1. Co(cyclo[CCHCHCHCH])(CO)2 adsorbed on Co/Si-terminated CoSi2(110): rev-vdW-DF2 minimum adsorbate–surface Co–Si distance 2.18 Å, shortest Co-Co bond length at the adsorbate/surface interface 2.64 Å, minimum adsorbate–surface C–Si distance 1.93 Å, minimum adsorbate–surface C–Co distance 1.88 Å, d_max(Co-C) within the adsorbate 2.12 Å, maximum C–C bond distance in the adsorbate 1.44 Å
2. otherwise clean Si(001)-2×1, with one C atom in the nearest like top site that isn't bonded to the site, reaction SiH2* → SiH* + H* (decomposition of an adsorbed fragment; the group's H moves to a surface Si atom that is two bonds from its site) bridging the two atoms of one dimer (Si and Si), 2.36 nm² cell: transition-state theory on rev-vdW-DF2//r2SCAN+rVV10 (remark: r2SCAN+rVV10 missed its lab check on barriers; the path was followed in a higher electronic state) decadic logarithm of the kinetic constant for passing over the barrier, k in s⁻¹, at 400 °C 5.7, decadic logarithm of the kinetic constant for passing over the barrier, k in s⁻¹, at 600 °C 7.3, decadic logarithm of the kinetic constant for passing over the barrier, k in s⁻¹, at 800 °C 8.4, decadic logarithm of the kinetic constant for passing over the barrier, k in s⁻¹, at 1000 °C 9.1
3. gas-phase electron-impact dissociative ionization e + HCOCl → HCO⁺ + Cl + 2e: r2SCAN-D4//ωB97X-D3(BJ) (remark: not checked against measurements) 0 K thermochemical threshold energy 12.02 eV
4. amorphous InGaZnO₄ with 6.9 OH/nm², reaction O-H* + Ru(EtCp)2 → O-Ru(EtCp)* + EtCpH (Ru(EtCp)2 = bis(ethylcyclopentadienyl)ruthenium), supercell area 1.16 nm², p_gas = 10 Pa: transition-state theory on HSE06-D3(BJ)//r2SCAN+rVV10 (remark: r2SCAN+rVV10 missed its lab check on sticking probabilities; crowded by its periodic images; one patch of a glass that a learned potential made; the slab has a lower form) log10 of the site-normalized net reaction rate in s⁻¹ at 150 °C, with competing channels neglected -17.0, log10 of the site-normalized net reaction rate in s⁻¹ at 250 °C, with competing channels neglected -11.8, log10 of the site-normalized net reaction rate in s⁻¹ at 350 °C, with competing channels neglected -9.2, log10 of the site-normalized net reaction rate in s⁻¹ at 450 °C, with competing channels neglected -7.4
5. first transition state in the aqueous cleavage of the B-O bond of B(OH)F-OSi(OH)3 (a cluster model of borosilicate glass) by HF with H3O⁺, 3 further explicit waters, etchant at 1 mol/L, its parts already together, associative path; at this point: B-F forms and H transfer: B3LYP-D4/C-PCM B(central)–O(leaving) bond length 1.368 Å, magnitude of the imaginary wavenumber 290 cm⁻¹, incipient B–F bond length 1.999 Å, attack angle relative to the bond to the leaving group 100 deg
6. AlH₂Cl/W(110) adsorption system: detailed balance with unit sticking on rev-vdW-DF2 (remark: this method missed its lab check on binding energies; some starts fell apart, so it may be short-lived) common logarithm of the desorption rate coefficient k_des in s⁻¹ at 200 °C -18.6, common logarithm of the desorption rate coefficient k_des in s⁻¹ at 300 °C -12.5, common logarithm of the desorption rate coefficient k_des in s⁻¹ at 400 °C -8.2
7. graphite(0001) surface, one impact of a neutral 42 eV Ar atom, incident along the normal, on a line that passes 0.08 Å from C at the top and 1.36 Å from C at the top, slab at 0 K, at the moment of the greatest force on the projectile: r2SCAN+rVV10 on r2SCAN geometries (remark: not checked against measurements; one trajectory, not a mean) P.E. w.r.t. the resting slab and a non-interacting projectile 20.04 eV
8. Si dangling bond back-bonded to three C atoms near the Al₂O₃/4H-SiC(0001) interface, 0.9 Å into the 4H-SiC from interface 1, the Si face, (0001), of 4H-SiC against Al2O3, total charge 0, reaction: Si• + H2 → Si-H + H: r2SCAN+rVV10 (remark: one path at one site in one model; a doubtful saddle; no saddle lies above both ends; the H2 is bound to the site; the same calculation in HSE06 missed its lab check) E_a (forward) 0.23 eV
9. monoclinic HfO2 (P21/c), C on O's site, on the O site with 3 Hf neighbours at a mean 2.08 Å, net spin 1 μB at charge +3 and 0 μB at charge +2: HSE (remark: it has rearranged away from the named sites; one charge is never the lowest (negative U); the spin is unsure) (3+/2+) thermodynamic transition level above the valence band edge 3.00 eV, (3+/2+) thermodynamic transition level below the conduction band edge 2.72 eV
10. WSi₂ (tungsten disilicide), step running along the [11̄0] direction on the (110) facet, C11b structure, unreconstructed, one layer high, from the vicinal (1 1 -1) surface with terraces 7.8 Å wide, second lowest-energy edge termination in PBEsol at midway chemical potentials, whose least coordinated atom is Si with 5 neighbours, stoichiometric: RPBE on rescaled PBEsol geometries (remark: such dipoles came out smaller than the few measured ones) step dipole moment per repeat unit (positive when it reduces the work function) -0.253 D
11. MoO₂Cl₂ adsorbed on Si-precovered Mo(110) with 10.7 Si atoms per nm², supercell area of 1.12 nm²: optB88-vdW//rev-vdW-DF2 (remark: the same calculation in rev-vdW-DF2 missed its lab check on clean surfaces; an adsorbed state may be short-lived; it may split as it lands) shift in adsorption energy vs. the clean surface (positive if weaker) 2.79 eV
12. adsorbed N₂O on the O-terminated TiN(111) surface, where O fully occupies the next N layer and every third O carries one H, not dissociated, surface concentration 1.08E14 cm-2: vdW-DF2 (remark: not checked against measurements; an idealized termination; at best metastable, as a reacted form is lower in r2SCAN+rVV10) adsorption energy, negative when adsorption is favourable -0.36 eV